Computed values

Q: What does DFT (PBEsol) give for MoTiSi in #129 (remark: without LO-TO splitting)?
A: The maximum zone-center phonon frequency (no LO-TO splitting) is 397 cm⁻¹.

Q: What does r2SCAN+SOC give for ZnMg₄S₄Te in #44 (remark: doubtful: it includes the strain energy of another functional's geometry)?
A: The enthalpy of formation is -1.4 eV/atom.

Task: estimate the MACE-MPA-0+D3(BJ) (machine-learned potential) result for HfSnPtSe6 in Cm.
Answer: enthalpy of formation -0.7 eV/atom

Task: estimate the DFT-LDA result for BaLi₂Se₂ in #164.
Answer: calculated lowest direct bandgap 2.664 eV